Calculated properties

* CrSnO2 in #194, +1.5% biaxial strain parallel to (11-20), zero out-of-plane strain: DFT (PBEsol) lowest zone-centre optic mode frequency (negative when imaginary) 39.46 1/cm
* Ca4GeS5 in #79: DFT (PBEsol) lowest zone-centre optic mode frequency (negative when imaginary) 80.33 1/cm, mean electronic dielectric constant ε_∞ 6.581, direction-averaged n(0) 2.565, optical anisotropy Δn (n_e − n_o) 0.095